Calculated properties

compound, system, theory, remark, electric quadrupole coupling constant C_Q of the ²H nucleus [MHz], η (EFG)
amorphous oxide of In and Ga in the atomic ratio 1:1, "H atom (neighbours In at 1.78 Å (which has 5 O), Ga at 2.05 Å (4 O), In at 2.30 Å (4 O); nearest O at 2.34 and 2.40 Å) at interstitial H (charge -1; as H on metal; nearest metals In at 1.8 Å, Ga at 2.1 Å, In at 2.3 Å, Ga at 3.3 Å and In at 3.4 Å)", LAK on r2SCAN geometries, "such values missed their lab check, which had only other elements; a learned potential made the glass; usually not the lowest form at this charge", 0.060, 0.36
amorphous InGaZnO4 (cooled at 270 K/ps), "H atom (of a hydroxyl; nearest O at 0.977 and 1.92 Å; its O has Zn at 2.09 Å (which has 4 O), In at 2.28 Å (6 O), In at 2.52 Å (6 O)) at interstitial H (charge +1; as a hydroxyl; nearest metals Zn at 2.4 Å, Zn at 2.6 Å, In at 2.7 Å, Ga at 3.0 Å and In at 3.0 Å)", HSE06 on r2SCAN geometries, "such values missed their lab check, which had only other elements; a learned potential made the glass; includes a lasting rearrangement of the glass", 0.261, 0.07
amorphous phase of In-Ga-Zn-O with 1:3:6 cation stoichiometry, "H atom (neighbours Zn at 1.72 Å (which has 3 O), In at 1.83 Å (4 O); nearest O at 2.61 and 2.64 Å; H at 2.01 Å) at an O vacancy holding two H (charge 0; as two H on metals; the missing O was bonded to 1 In, 1 Ga and 1 Zn; nearest metals Ga at 2.2 Å, Zn at 2.2 Å, In at 2.3 Å, Zn at 3.3 Å and Zn at 3.5 Å)", HSE06 on r2SCAN geometries, "such values missed their lab check, which had only other elements; a learned potential made the glass", 0.046, 0.85
amorphous phase of In-Ga-Zn-O with 2:1:2 cation stoichiometry, "H atom (neighbours In at 1.93 Å (which has 4 O), In at 2.05 Å (5 O); nearest O at 2.58 and 2.70 Å) at an O vacancy holding two H (charge 0; as two H on metals; the missing O was bonded to 2 In and 2 Zn; nearest metals In at 2.2 Å, In at 2.2 Å, Zn at 2.6 Å, Zn at 3.1 Å and In at 3.7 Å)", HSE06 on r2SCAN geometries, "such values missed their lab check, which had only other elements; a learned potential made the glass", -0.028, 0.60